DFT results

1. Ni2GeSi (P21/m): MACE-MPA-0 (machine-learned potential) shear modulus (Hill average) 65.97 GPa, Young's modulus (Hill average) 172.5 GPa
2. TiMoAlC (P-6m2): PET-OMAD-S (machine-learned potential) shear modulus (Hill average) 108.1 GPa, Young's modulus (Hill average) 263.9 GPa, elastic constant C11 285.6 GPa, elastic constant C12 89.22 GPa, elastic constant C13 95.40 GPa, elastic constant C33 288.7 GPa
3. BaHfPt2 (Amm2): PET-OMAD-S (machine-learned potential) shear modulus (Hill average) 14.55 GPa, Young's modulus (Hill average) 40.72 GPa, Poisson's ratio (Hill average) 0.399, longitudinal speed of sound in a polycrystal 2.724 km/s, transverse speed of sound in a polycrystal 1.116 km/s, elastic Debye temperature 128.5 K
4. Fe3RhN (Pm-3m, cubic): PET-OMat-S (machine-learned potential) shear modulus (Hill average) 48.16 GPa, Young's modulus (Hill average) 129.3 GPa, elastic constant C11 236.2 GPa, elastic constant C12 87.39 GPa, elastic constant C44 35.74 GPa, Poisson's ratio (Hill average) 0.343
5. SrCaSn2O6 (P4/mmm): MACE-MPA-0 (machine-learned potential) shear modulus (Hill average) 82.60 GPa, Young's modulus (Hill average) 208.4 GPa, elastic constant C11 279.7 GPa, elastic constant C12 79.65 GPa, elastic constant C13 77.45 GPa, elastic constant C33 282.8 GPa
6. Ga2AlN3 (P3m1, trigonal): PBEsol shear modulus (Hill average) 110.2 GPa, Young's modulus (Hill average) 277.6 GPa, elastic constant C11 375.8 GPa, elastic constant C12 118.5 GPa, elastic constant C13 85.22 GPa
7. AsPSe3 (C2/m, monoclinic): PET-OMAD-S+D3(BJ) (machine-learned potential) shear modulus (Hill average) 31.39 GPa, Young's modulus (Hill average) 77.61 GPa, Poisson's ratio (Hill average) 0.236
8. HS (P4_12_12, tetragonal): rev-vdW-DF2 shear modulus (Hill average) 5.99 GPa, Young's modulus (Hill average) 15.31 GPa, elastic constant C11 17.49 GPa, elastic constant C12 9.40 GPa, elastic constant C13 8.01 GPa